Calculated properties

| Compound | System | Theory | Remark | Bader charge on the attacked Ga atom [e] | Bader charge on the leaving O atom [e] | Bader effective charge of the N atom originating from the molecule [e] | Partial charge (Bader) on the transferred H [e] |
|---|---|---|---|---|---|---|---|
| amorphous InGaZnO4 | reaction Ga-O + NH3 → Ga-NH2 + H-O of one molecule with one Ga-O bond, at one 1.84 Å bond picked as typical, with the attacked Ga bonded to 4 O, and the leaving O to 2 Ga and 1 Zn at angles of 115° and 122° to the bond, with the molecule beside it, before it reacts | r2SCAN+rVV10 | a learned potential made the glass; other bonds change too | 1.90 | -1.30 | -1.38 | 0.48 |